DFT results

N at a vacancy of Au near Au on Al's site in Al₂Au in Fm-3m was studied in RPBE (remark: not checked against measurements), where its formation energy relative to that of interstitial N next to a vacancy of Al equals -0.64 eV.